With r2SCAN+rVV10, we obtain for MoSe3Te3Zr2 (space group P3m1, trigonal) a mean atomic volume of 26.4 Å³/atom. With hybrid DFT (HSE06), we obtain for InLuSr2Te4 (space group Imma, orthorhombic) (ordering with C2/m symmetry, 46% of pairs unlike) a calculated electronic band gap of 0.63 eV. With PBEsol+SOC, we obtain for MnNi2 (space group P-3m1, trigonal) (remark: not the ground state) a magnetic moment of 1.08 μB/atom. With BEEF-vdW, we obtain for PdSSi (space group Pca2_1, orthorhombic) (remark: doubtful: the gap is so narrow that the bands may be inverted) a hole effective mass mh* harmonically averaged over directions of 0.360 mₑ.